Computed values

| Formula | Symmetry | Case | Theory | Remark | Result |
|---|---|---|---|---|---|
| reaction Ir(MeCp)(cod)* → Ir(cyclo[CCH2CH2CHCHCH2CH2CH])(MeCp)* + H* on Ir(211) precovered with 7.7 NH per nm² | - | 1.82 nm² cell, cod: 1,5-cyclooctadiene | RPBE//rev-vdW-DF2 | any barrier to entering the layer is left out; DFT didn't follow the whole path | energy of the transition state relative to the gas-phase reactant 4.26 eV |
| HfO₂ with an interfacial layer of SiO₂ on Si₀.₅Ge₀.₅(001) strained to match silicon | - | Si dangling bond (backed by one Ge, one O and one Si) with added OH (charge 0; 0.2 Å into the amorphous SiO2 from the Si0.5Ge0.5/SiO2 interface at the channel's upper face; nearest its centre are O at 0.5 Å, H at 1.0 Å and Si at 1.3 Å) in a stack | PBEsol on HSE06 geometries | atoms' shifts narrowly missed their lab check; one small model of the interface; the alloy is an ordered stand-in | initial-state Si 2p binding-energy shift caused by the defect (one atom 3.3 Å from the defect's centre) 0.06 eV; initial-state O 1s binding-energy shift caused by the defect (one atom 3.4 Å from the defect's centre) 0.10 eV; initial-state Si 2p binding-energy shift caused by the defect (one atom 3.5 Å from the defect's centre) -0.02 eV; initial-state O 1s binding-energy shift caused by the defect (one atom 3.5 Å from the defect's centre) -0.04 eV; initial-state O 1s binding-energy shift caused by the defect (one atom 3.6 Å from the defect's centre) -0.05 eV; initial-state Si 2p binding-energy shift caused by the defect (one atom 3.7 Å from the defect's centre) 0.11 eV |
| amorphous indium gallium oxide with an atomic In:Ga ratio of 1:2 | - | O atom (neighbours Ga at 1.83 Å (which has 4 O), In at 2.12 Å (5 O), In at 2.26 Å (6 O)), non-defective cell, melt-quench realization 5 | r2SCAN | not checked against measurements; a learned potential made the glass | initial-state O 1s binding-energy shift (relative to its element's mean in the defect-free film) 0.31 eV |
| amorphous gallium zinc oxide with an atomic Ga:Zn ratio of 1:5 | - | Zn atom (bonded to 4 O; 2.45 Å from the defect) at interstitial H (charge +1; as a hydroxyl; nearest metals Zn at 2.4 Å, Zn at 2.5 Å, Zn at 2.5 Å, Zn at 2.6 Å and Zn at 2.8 Å) | r2SCAN | such values missed their lab check; a learned potential made the glass; includes a lasting rearrangement of the glass | quadrupole coupling C_Q of ⁶⁷Zn -17.0 MHz; field-gradient asymmetry η 0.41 |
| reaction Ni(dmap)2* → Ni(CH3N(CH3)CH2C(CH3)O)(dmap)* + H* on Al/Ni-terminated NiAl(110) precovered with 21.9 Ni per nm² | - | 1.64 nm² cell, dmap: 1-dimethylamino-2-propoxide | harmonic transition-state theory on rev-vdW-DF2 | this method missed its lab check on clean surfaces' barriers; may be too fast, as any rise to the separated fragments isn't counted | log10 of the forward rate constant in s⁻¹ (200 °C) 6.4; log10 of the forward rate constant in s⁻¹ (300 °C) 7.6; log10 of the forward rate constant in s⁻¹ (400 °C) 8.5; log10 of the reaction probability per collision from the gas (300 °C) 0.0 |
| 4H-CSi | P6₃mc | As atom occupying a Si lattice site adjacent to a Si-on-C antisite defect (As_Si–Si_C), lowest-energy structure taken separately for each charge | r2SCAN | not checked against measurements | relaxation volume (charge -1, Fermi level at the valence band top) 20.8 Å³; relaxation volume (charge -1, Fermi level at the conduction band bottom) 20.4 Å³; slope of the formation energy with tensile biaxial strain in the (001) plane (charge -1, Fermi level at the valence band top) -429 meV/%; slope of the formation energy with tensile strain under uniaxial stress along [100] (charge -1, Fermi level at the valence band top, minimum over orientations) -248 meV/%; slope of the formation energy with tensile strain under uniaxial stress along [100] (charge -1, Fermi level at the valence band top, maximum over orientations) -133 meV/% |
| AsGa | - | Se atom occupying an As lattice site adjacent to an As vacancy (Se_As–V_As), in the most stable geometry along its diffusion pathway | PBEsol | a rival form or path lies close; the same calculation in r2SCAN missed its lab check | relaxation volume (charge -2, Fermi level at the valence band top) -11.8 Å³; relaxation volume (charge -2, Fermi level at the conduction band bottom) -46.0 Å³ |
| quartz-type GeO₂ | - | P atom occupying a Ge lattice site (P_Ge), total magnetization (μB): 1 for q = 0, 0 for q = -1 | DD-r2SCAN | one charge is never the lowest (negative U); such values missed their lab check | emission width at 0 K (electron capture at charge 0) 0.54 eV; emission width at 0 K (hole capture at charge -1) 0.54 eV |
| amorphous indium zinc oxide with an atomic In:Zn ratio of 1:3 | - | O atom (bonded to 4 Zn; 3.04 Å from the defect) at an O vacancy holding two H (charge 0; as two H on metals; the missing O was bonded to 1 In and 3 Zn; nearest metals In at 2.0 Å, Zn at 2.1 Å, Zn at 2.1 Å, Zn at 2.3 Å and In at 3.3 Å) | r2SCAN | not checked against measurements; a learned potential made the glass; with the core hole its sign may differ | initial-state O 1s binding-energy shift (relative to its element's mean in the defect-free film) 0.26 eV; initial-state O 1s binding-energy shift (relative to the same atom without the defect) 0.27 eV |
| hexagonal La₂O₃ | P3̄m1 | Cr atom occupying a La lattice site (Cr_La), total magnetization (μB): 0 for q = +3, 1 for q = +2 | DD-r2SCAN | such values missed their lab check | emission width at 0 K (electron capture at charge +3) 0.49 eV |
| (101) face of α-cristobalite (SiO₂) bearing 4.9 single silanols (≡Si–OH) per square nanometre | - | reaction O-Si(OEt)3* + H2O2 → O-Si(OEt)2(OOH)* + EtOH (co-reactant's ligand exchange; following O-H* + Si(OEt)4 → O-Si(OEt)3* + EtOH; the grafted Si is bonded to one O of the surface), cell area 1.63 nm² | HSE06-D3(BJ)//r2SCAN+rVV10 with a ωB97M-V cluster correction | r2SCAN+rVV10 missed its lab check on barriers; a lower path may exist | activation barrier (largest rise from a minimum to a saddle) 1.26 eV; transition-state energy (relative to the separated reactants) 0.62 eV; reverse barrier (largest rise from a minimum to a saddle) 0.98 eV; overall barrier (largest rise from any state to a later one, desorption included) 1.26 eV |
| zb-AlN:Sr,Sn with Sr on 25% and Sn on 25% of cation sites | - | σ = 0, single SQS configuration, Al₂₄Sr₁₂Sn₁₂N₄₈ | r2SCAN+rVV10 | - | volume per cation site 27.44 Å³ |
| heavily doped InGaZnO₄ (R3m) in which 3.1×10²¹ titanium atoms per cm³ replace 25% of the zinc atoms | - | Ga/Zn layer-ordered crystal, periodic neutral dopants on C_s sites, pristine r2SCAN cell, no SOC | LAK on r2SCAN geometries | not checked against measurements; another form is close in energy, and other methods may prefer it; the valence band edge is ill-defined | mean energy of the third-lowest majority-spin Ti d level in the conduction band (above the valence band edge) 4.25 eV; bottom of the third-lowest majority-spin Ti d level in the conduction band (above the valence band edge) 4.05 eV; top of the third-lowest majority-spin Ti d level in the conduction band (above the valence band edge) 4.45 eV; filling of the third-lowest majority-spin Ti d level in the conduction band 0.0 %; share on Ti of the third-lowest majority-spin Ti d level in the conduction band 76 % |
| theta-Al₂O₃ | - | Al vacancy adjacent to a H interstitial (V_Al–Hᵢ), charge 0, spin 1, on the Al site with 4 O at a mean 1.77 Å, about C1 symmetry, nucleus: Al with 6 O at 1.85 to 2.02 Å, 1.9 Å from the atom with the most spin, mean of 2 alike | HSE06 | the isotropic part lacks core polarization | principal ²⁷Al hyperfine value (smallest in size) -10.8 MHz; principal ²⁷Al hyperfine value (middle in size) -12.5 MHz; principal ²⁷Al hyperfine value (largest in size) -12.7 MHz |
| amorphous indium zinc oxide with an atomic In:Zn ratio of 2:1 | - | O atom (bonded to 2 In and 2 Zn; 3.54 Å from the defect) (the lower in shift of 2 such) at an O vacancy holding two H (charge +2; as one H on metal and a hydroxyl; the missing O was bonded to 4 In; nearest metals In at 2.1 Å, In at 2.3 Å, In at 2.3 Å, In at 2.7 Å and Zn at 3.7 Å) | r2SCAN | not checked against measurements; a learned potential made the glass; without the cell's charged background, about 0.2 eV higher per unit of positive charge; with the core hole its sign may differ | initial-state O 1s binding-energy shift (relative to its element's mean in the defect-free film) 0.28 eV; initial-state O 1s binding-energy shift (relative to the same atom without the defect) 0.04 eV |
| Cu substituting for Si at the coincidence interface of tetragonal WSi2(110) with N-terminated TiN(111) | - | one solute atom per 0.71 nm², matched at 4:9 surface cells, rotated by 0.2°, TiN strained by 1.2% and 0.4% | RPBE | not checked against measurements; an idealized interface, with no sites tried inside the TiN | segregation energy from a substitutional site in bulk WSi2 (negative if bound) (most stable site) -0.06 eV |